Simulation summary

formula, case, method, Wiberg bond index of the Al–N bond to the leaving group, IAO charge on the central Al atom [e], IAO charge on the leaving N [e]
intermediate in the aqueous cleavage of the Al-N bond of AlCl2(H2O)-NHAl(OH)2(H2O) (a cluster model of AlN) by H2O2 (keeping its O-O bond), "3 further explicit waters, etchant at 1 mol/L, a path on which the metal first binds the new group; at this point: with the bond whole and a new group other than water on the metal", ωB97M-V/SMD//B3LYP-D4, 0.42, 1.20, -1.02